| Formula | Symmetry | Theory | Formation energy from the elements [eV per atom] |
|---|---|---|---|
| rhombohedral Tl2Rh3S2 | R-3m, #166 | r2SCAN+rVV10 | -0.41 |
| Tm2Pt | Pnma | PBE | -0.99 |